r2SCAN run on rhombohedral BaCa2Ag2Sn2 (R-3m) finished: L* value = 75, CIELAB a* = -1, b* coordinate in CIELAB colour space = 1, CIE 1976 a,b chroma = 1
r2SCAN run on tetragonal UNi2Si2 (I4/mmm) finished: L* value = 75, CIELAB a* = -1, b* coordinate in CIELAB colour space = 12, CIE 1976 a,b chroma = 12
r2SCAN run on V8Mo4Cr (C2/m) finished: L* value = 82, CIELAB a* = -1, b* coordinate in CIELAB colour space = 3, CIE 1976 a,b chroma = 3
r²SCAN+rVV10 run on BaSrRhCu (R3m) finished: L* value = 73, CIELAB a* = 2, b* coordinate in CIELAB colour space = -3, CIE 1976 a,b chroma = 4